## bare monoclinic HfO2(001), ordered monolayer of the alcohol C10H5F17O (R-OH → RO* + H*, R = 1H,1H,2H,2H-perfluorodecyl, H* on a surface anion), 2.53 molecules per nm², 2 per cell
rev-vdW-DF2 results
remark: this kind of calculation missed its lab check
ML thickness (top atom of uncoated substrate to top atom of film, leaving out H): 9.9 Å

## bare α-Al$_{2}$O$_{3}$(1$\bar{1}$02) slab, ordered monolayer of the carboxylic acid C11H5F17O2 (R-COOH → RCOO* + H*, R = 1H,1H,2H,2H-perfluorodecyl, H* on a surface anion), coverage 3.08 molecules nm⁻², 3 per surface cell
rev-vdW-DF2 results
remark: this kind of calculation missed its lab check
ML thickness (top atom of uncoated substrate to top atom of film, leaving out H): 12.8 Å

## clean GaN(10$\bar{1}$0), ordered monolayer of the carboxylic acid C9H18O2 (R-COOH → RCOO* + H*, R = octyl, H* on a surface anion), coverage 3.04 molecules nm⁻², 1 per surface cell
rev-vdW-DF2 results
remark: this kind of calculation missed its lab check
ML thickness (top atom of uncoated substrate to top atom of film, leaving out H): 8.1 Å

## bare Ir(111) substrate, ordered monolayer of the alcohol C4H10O (R-OH → RO* + ½ H2, R = butyl), coverage 4.49 molecules nm⁻², 2 per surface cell
rev-vdW-DF2 results
remark: this kind of calculation missed its lab check
ML thickness (top atom of uncoated substrate to top atom of film, leaving out H): 5.7 Å